Calculated properties

## Cu2MnGeSe3Te in Cm
PET-OMat-S (machine-learned potential) results
polycrystalline shear modulus in the Voigt-Reuss-Hill approximation: 20.16 GPa
VRH-averaged elastic modulus E: 53.82 GPa
Poisson's ratio ν_H in the Hill approximation: 0.335
longitudinal wave velocity of the polycrystalline aggregate: 3.898 km s⁻¹
aggregate shear-wave velocity V_S: 1.943 km s⁻¹
Debye temperature Θ_D from the average sound velocity: 224.8 K

## cubic ScYF6 in Fm-3m
PET-MAD-S 1.6+D3(BJ) (machine-learned potential) results
polycrystalline shear modulus in the Voigt-Reuss-Hill approximation: 35.04 GPa
VRH-averaged elastic modulus E: 92.71 GPa
single-crystal elastic constant C11: 228.7 GPa
single-crystal elastic constant C12: 16.53 GPa
single-crystal elastic constant C44: 12.92 GPa
Poisson's ratio ν_H in the Hill approximation: 0.323

## tetragonal SnSc2ZnN4 in I-4
PBEsol results
polycrystalline shear modulus in the Voigt-Reuss-Hill approximation: 46.45 GPa
VRH-averaged elastic modulus E: 125.9 GPa
single-crystal elastic constant C11: 179.9 GPa
single-crystal elastic constant C12: 127.3 GPa
single-crystal elastic constant C13: 129.1 GPa

## monoclinic Al2ZnSe3S in Cm
PET-OMat-S (machine-learned potential) results
polycrystalline shear modulus in the Voigt-Reuss-Hill approximation: 28.12 GPa
VRH-averaged elastic modulus E: 70.14 GPa
highest zone-center phonon frequency of the computed cell: 417.9 cm-1
energy relative to the composition-weighted average of ZnAl2Se4 and ZnAl2S4 in their P-42m forms: 4.790 meV/atom
Poisson's ratio ν_H in the Hill approximation: 0.247
longitudinal wave velocity of the polycrystalline aggregate: 4.640 km s⁻¹